Compound	Case	Functional	Remark	Log10 of the uptake rate on Ru(0001) over that on SiOCH (150 °C)	Log10 of the uptake rate on Ru(0001) over that on SiOCH (250 °C)	Log10 of the uptake rate on Ru(0001) over that on SiOCH (350 °C)
bare Ru(0001) vs. methylated a-SiO2 as a SiOCH model (2.8 nm⁻² Si-CH3, 1.4 nm⁻² OH)	initial uptake of dicarbonyl(cyclopentadienyl)cobalt after the inhibitor aniline (100 Pa; a full layer wherever it stays), P_prec = 10 Pa	transition-state theory on rev-vdW-DF2//r2SCAN+rVV10 (no better than guessing on published processes)	this method missed its lab check on sticking probabilities; first steps on ideal surfaces, not a film's selectivity; one patch of a glass that a learned potential made; the slab may have a lower form; this approach missed its lab check on selectivity; uptake on Ru(0001) may be too high; uptake on SiOCH is rough	18.3	15.6	13.8